First-principles data

Crystal & System & Functional & Remark & Result \\
\hline
amorphous gallium-zinc oxide (1:5 Ga:Zn) & Zn atom (bonded to 4 O; 3.28 Å from the defect) at an O vacancy holding one H (charge +1; as H on metal; the missing O was bonded to 2 Ga and 1 Zn; nearest metals Ga at 1.7 Å, Zn at 1.8 Å, Ga at 3.0 Å, Zn at 3.5 Å and Zn at 3.5 Å) & LAK on r2SCAN geometries & such values missed their lab check; a learned potential made the glass; includes a lasting rearrangement of the glass; the sign means little, as η is near 1 & electric quadrupole interaction constant C_Q(⁶⁷Zn) -9.5 MHz \\
InGaZnO$_{4}$ (amorphous, low density, 5.53 g/cm³) & Zn atom (bonded to 4 O at 1.90 to 2.10 Å), quenched sample no. 7, free of defects & r2SCAN with semicore states & such values missed their lab check; a learned potential made the glass & electric quadrupole interaction constant C_Q(⁶⁷Zn) 25.5 MHz \\
amorphous indium-zinc oxide (1:5 In:Zn) & Zn atom (bonded to 4 O at 1.92 to 2.06 Å) (the higher in coupling of 2 such), quenched sample no. 1, free of defects & r²SCAN & such values missed their lab check; a learned potential made the glass & electric quadrupole interaction constant C_Q(⁶⁷Zn) 26.4 MHz; EFG asymmetry parameter η 0.71 \\
amorphous indium-zinc oxide (1:3 In:Zn) & Zn atom (neighbours O at 1.79, 1.92 and 1.98 Å; nearest metal Zn at 2.58 Å; 2.53 Å from the defect) at an O vacancy (charge +2; the missing O was bonded to 4 Zn; nearest metals Zn at 2.4 Å, Zn at 2.5 Å, Zn at 2.5 Å, Zn at 2.6 Å and Zn at 2.8 Å) & r²SCAN & such values missed their lab check; a learned potential made the glass & electric quadrupole interaction constant C_Q(⁶⁷Zn) 49.9 MHz; EFG asymmetry parameter η 0.74 \\